First-principles data

1. interstitial O atom near the interface of a SiO2 layer on Si(110), 2.0 Å into the Si from interface 1, bonded to 2 Si at charge 0: HISS (remark: one site in one model; shallow levels aren't counted) stable charge across the gap of Si 0.00 e